Ca2LaZn (I4/mmm) | Meep, on r²SCAN+rVV10 | dense L/S contrast of the mask 93.9 % | reticle-induced offset in best focus between two pitches 12.3 nm
AlMg2CuSe4 (110) (Pmn21) | r²SCAN | ionization potential 5.37 eV